Within hybrid DFT (HSE06), N-site Ge (Ge_N) in β-Si3N4 (q = -2, S = 1/2, 3-fold coordinated N site with a mean Si–N distance of 1.74 Å, approximate Cs symmetry) (remark: this charge is never the stable one) is found to have a net spin on all the Ge atoms of 0.00 electrons, a net spin on all the N atoms of 0.37 electrons and a net spin on all the Si atoms of 0.62 electrons. O-site N (N_O) in alpha-quartz GeO2 (+1 charge state, S = 1, near-C1 symmetry) was studied in r2SCAN on HSE06 geometries (remark: a lower, rearranged state exists), where its net spin on all the Ge atoms equals -0.02 electrons, its net spin on all the N atoms equals 1.80 electrons and its net spin on all the O atoms equals 0.22 electrons.